compound; space group; functional; result
La₄BiPTe₂; P2/m; r²SCAN+rVV10; Te 5p PDOS at E_F (states/eV/Te atom) 0.073
BaAl₂Sb₂O₇; R32; GW (G0W0 from r²SCAN); calculated bandgap energy 5.7 eV
SrCaSn(PO4)2; P21/m; r²SCAN shifted to the HSE06 gap; "long-wavelength refractive index 1.74; high-frequency dielectric constant 3.02; refractive index at 589 nm 1.76; zero-frequency electronic birefringence Δn(0) 0.015; birefringence Δn at 589 nm 0.018; Abbe number 40"
VCr₃Ga₂C₂; P3m1; DFT (r2SCAN); "average V Bader charge 1.21 e; average Cr Bader charge 0.96 e; average Ga Bader charge -0.45 e; average C Bader charge -1.60 e"